Simulation summary

Task: estimate the PBEsol on r2SCAN geometries result for Al substituted at the Ru position in non-crystalline Ru80P20 (site-averaged) (remark: the same calculation in r2SCAN missed its lab check; a learned potential made the glass; sites were chosen for an easy hop of the host's atom).
Answer: ΔQ relative to Ru self-diffusion (ΔEm − Eb, vacancy mechanism, Eb > 0 for attraction) -0.77 eV

Task: estimate the RPBE//r2SCAN+rVV10 result for the reaction HF(g) → HF(surface, split or whole) on HF/GaN(10-10) (2.0 molecules nm⁻² adsorbed on the clean surface) (simulation cell with a 0.99 nm² cross-section parallel to the surface) (remark: not checked against measurements).
Answer: mean reaction energy between zero coverage and this coverage -2.47 eV and average reaction energy from 1.0 per nm² to this coverage -2.67 eV

Q: What does r2SCAN+rVV10//rev-vdW-DF2 give for H abstraction from Rh(acac)3* by the Rh(111) surface to form Rh(CH3C(O)CHC(CH2)O)(acac)2* and H* (acac: acetylacetonate) (remark: the same calculation in rev-vdW-DF2 missed its lab check; the slab's lower magnetic state isn't used)?
A: The activation energy from the adsorbed reactant is 0.33 eV and the saddle-point energy with respect to the gaseous reactant is -2.94 eV.

Task: estimate the rev-vdW-DF2//r2SCAN+rVV10 result for the reaction Cl(g) → Cl(surface) on Mo(110) slab, initially bare, with Cl surface coverage of 3.6 atoms per square nanometre (simulation cell with a 0.84 nm² cross-section parallel to the surface) (remark: r2SCAN+rVV10 missed its lab check).
Answer: mean reaction energy between zero coverage and this coverage -4.45 eV